Simulation summary

compound; symmetry; case; theory; remark; ionization potential (IP) [eV]
KLiZnTe2; I-4m2; (100) surface, 4.3 Å film; DFT (r2SCAN); -; 4.76
Ruddlesden-Popper Sr₂TiO₄; No. 139; (100) surface plane, t_film = 7.7 Å; HISS; -; 5.32
SrCuBiSe3; P21/m; (010) surface, 6.1 Å film; DFT (PBEsol); -; 4.46
ordered GeS₀.₅Te₀.₅; -; free-standing 2D crystal; DFT (LDA); doubtful; 4.48